Computed values

* tetragonal Sc4Hf2TlIn [P4/mmm], +1.5% biaxial strain in the (001) plane, other dimensions held: r²SCAN density of states within about 0.4 eV of the Fermi level 0.972 states/eV per atom, energy relative to the unstrained cell 5.041 meV/atom, mean in-plane stress, positive in tension 2.292 GPa
* CoMn [P4/mmm], on the lattice of IrMn: PBEsol density of states within about 0.4 eV of the Fermi level 1.571 states/eV per atom, spin polarisation near the Fermi level -31.22 %, shear modulus (Hill average) 61.18 GPa, Young's modulus (Hill average) 125.0 GPa, largest spin moment on one atom 2.954 μB, Poisson's ratio (Hill average) 0.021
* orthorhombic Pb2Si11C [Imm2]: GFN1-xTB (tight binding) density of states within about 0.4 eV of the Fermi level 0.217 states/eV per atom
* orthorhombic Nb3Ru6AlNi2 [Immm]: r²SCAN+rVV10 density of states within about 0.4 eV of the Fermi level 1.032 states/eV per atom
* monoclinic FeNiCo16 [C2/m]: r²SCAN density of states within about 0.4 eV of the Fermi level 0.782 states/eV per atom, spin polarisation near the Fermi level -68.04 %, largest spin moment on one atom 2.942 μB
* tetragonal Ti5SnSi2 [I4/mcm]: PBEsol density of states within about 0.4 eV of the Fermi level 1.128 states/eV per atom
* orthorhombic TaSe5 [Cmcm], -1% biaxial strain in the (100) plane: rVV10 density of states within about 0.4 eV of the Fermi level 0.413 states/eV per atom, energy relative to the unstrained cell 0.985 meV/atom, mean in-plane stress, positive in tension -0.648 GPa
* Nb4SiC3 MAX phase: r²SCAN density of states within about 0.4 eV of the Fermi level 0.428 states/eV per atom
* Sn5Si10C [P3m1]: r²SCAN density of states within about 0.4 eV of the Fermi level 0.140 states/eV per atom
* monoclinic KHf2PbO6 [C2/c], on the lattice of KTi2PbO6: PBEsol density of states within about 0.4 eV of the Fermi level 0.189 states/eV per atom
* monoclinic AgMnI4 [C2]: r²SCAN (remark: not the ground state) density of states within about 0.4 eV of the Fermi level 0.659 states/eV per atom, largest spin moment on one atom 4.061 μB
* tetragonal TaNbZn4Tl2 [P4/mmm], +0.5% biaxial strain in the (110) plane: WC density of states within about 0.4 eV of the Fermi level 0.318 states/eV per atom
* cubic Ti2Ir [Fd-3m], +2.4% biaxial strain in the (111) plane: r²SCAN density of states within about 0.4 eV of the Fermi level 1.083 states/eV per atom, energy relative to the unstrained cell 11.08 meV/atom, mean in-plane stress, positive in tension 4.625 GPa
* tetragonal WMo4Si3 [I4/mcm], +2.25% shear strain between [100] and [001]: mBEEF density of states within about 0.4 eV of the Fermi level 0.631 states/eV per atom
* GdPdBi [P42/mmc]: PBEsol density of states within about 0.4 eV of the Fermi level 2.072 states/eV per atom, spin polarisation near the Fermi level -71.35 %, largest spin moment on one atom 6.829 μB, energy relative to the F-43m order 362.5 meV/atom
* hexagonal Hf2ZrMo3N6 [P-62m]: HSEsol density of states within about 0.4 eV of the Fermi level 0.172 states/eV per atom
* orthorhombic MoPd2 [Fmmm], on the lattice of CrPd2: WC density of states within about 0.4 eV of the Fermi level 0.713 states/eV per atom
* Fe3O4 [Cmcm], at 15 GPa: r²SCAN (remark: not the ground state) density of states within about 0.4 eV of the Fermi level 0.324 states/eV per atom, spin polarisation near the Fermi level -79.42 %, largest spin moment on one atom 4.035 μB; vs experiment: Fe3O4 (Fd-3m) at ambient pressure: ordered moment 3.82 μB (for Fe, A site, polarized neutron diffraction)
* trigonal Hf4ZrSe8Te2 [P3m1], at 8 GPa: HSE06 density of states within about 0.4 eV of the Fermi level 0.136 states/eV per atom
* monoclinic FePd2PtNi4 [P2/m]: BEEF-vdW density of states within about 0.4 eV of the Fermi level 1.149 states/eV per atom, spin polarisation near the Fermi level -56.65 %, largest spin moment on one atom 3.113 μB
* orthorhombic Sr4Pd8Bi3Sb [Fmm2], +3% biaxial strain in the (010) plane: HSEsol density of states within about 0.4 eV of the Fermi level 0.303 states/eV per atom, energy relative to the unstrained cell 13.67 meV/atom, mean in-plane stress, positive in tension 2.969 GPa
* monoclinic NbWRu2Ni4Si10 [C2]: r²SCAN density of states within about 0.4 eV of the Fermi level 0.247 states/eV per atom
* monoclinic Au4SnGeSb2 [P2/m]: r²SCAN+SOC density of states within about 0.4 eV of the Fermi level 0.406 states/eV per atom
* hexagonal TaTe2 (tantalum ditelluride) [P63/mmc]: vdW-DF3-opt2 density of states within about 0.4 eV of the Fermi level 0.628 states/eV per atom